Computed values

## bare a-HfO₂ surface, surface Hf atom (bonded to 5 O, and to O of the adsorbate; 1.9 Å below the adsorbate-free surface's top heavy atom) beside reacted MeOH (split into CH3O (on Hf) and H (on O)), areal coverage of 0.84 per square nanometer
r²SCAN+rVV10 results
remark: one small patch, and a learned potential made the glass; other products may be lower
minimum Hf–O bond length: 2.00 Å
longest Hf–O bond length: 2.29 Å
Hf–O(ads) bond length: 1.93 Å